At the r2SCAN level, diffusion of the pair of substitutional P and a vacancy on Ni sites along the (110) twin boundary in MnP-type NiSi (remark: not checked against measurements; the defect's lowest form includes an antisite, and might come apart) shows a segregation energy of the defect from the NiSi lattice interior (negative = trapped at the boundary) of -0.87 eV.